Simulation summary

1. GaInAg2Te4 in I-4: r2SCAN+rVV10 bulk modulus 47 GPa
2. Sn2ZnAg2Pd5 in C2/m: r2SCAN meta-GGA bulk modulus 144 GPa
3. LaNi2Sn2 in P21/m: DFT (PBE) bulk modulus 92 GPa
4. CrMoP in Pnma: r2SCAN meta-GGA bulk modulus 202 GPa